DFT results

According to r2SCAN+rVV10, RhNbP (Pnma) has a magnetic moment per atom of 0.00 μB/atom.
According to a hydrogen-like model (on r2SCAN's band mass), an interstitial gallium atom in SnGe₂Si (I4̄2d) (remark: a hydrogen-like estimate) has a donor ionization energy ΔE_D from the conduction band edge of 0.01 eV and a depth ΔE of the deepest defect level from the closer of E_c and E_v of 0.01 eV.
At the DFT (PBEsol) level, Zr₄HfN₅ (R3̄m) shows a volume per atom of 11.7 Å³/atom.
According to HSE06 with spin-orbit coupling where it matters, over all directions, Ti3SnO8 (Immm) has an effective mass of electrons of 0.94 m_e.
According to r2SCAN meta-GGA, AlCaGe₂ (P3̄m1) has a magnetic moment per atom of 0.00 μB/atom.
At the r2SCAN meta-GGA level, Pr2C2Te (C2/c) shows a heat of formation of -0.90 eV per atom.
According to r2SCAN meta-GGA, Y₂O₄ (C2/m) has a self-trapping energy of the electron polaron of 2.85 eV and an electron polaron level below the CBM of 4.46 eV.
At the r2SCAN meta-GGA level, ThSr₂O₄ (Pbam) shows a heat of formation of -3.48 eV per atom.
At the HSE06 hybrid DFT level, KCdO₃C₃N₃ (Pnma) shows a theoretical lowest direct bandgap of 5.83 eV.
According to r2SCAN meta-GGA, the (001) surface of CoAu2O5 (P-1) has an adsorption energy of the undissociated H₂ molecule with the r²SCAN meta-GGA of -0.06 eV.
At the the RPA on parting layers (on PBEsol's orbitals, with r2SCAN+rVV10's spacing and relaxation) level, β-anhydrous magnesium chloride shows a RPA interlayer binding energy of 8.1 meV/Å².
According to r2SCAN+rVV10, InPt₂Sc (Fm3̄m) has a crystal density of 13.18 g cm⁻³, a formation energy with respect to competing phases of 16 meV atom⁻¹, an atomisation energy per atom of 5.78 eV per atom and an electronic DOS g(E_F) of 0.42 per eV per atom.